First-principles data

* α-cristobalite SiO2(101) surface with 4.9 single silanol groups per nm², C atom (in C12H29HfO4; bonded to 3 H and C; one of 8 alike) of reacted Hf(OiPr)4 (turned into C12H29HfO4 (with H from the slab, on O)), θ = 0.61 nm⁻²: r2SCAN ΔSCF on r2SCAN+rVV10 geometries (remark: its lab check passed, but had no case like this; other products may be lower) C 1s BE (vs. E_vac of the adsorbate-free surface, one-point calibration to experiment) 289.87 eV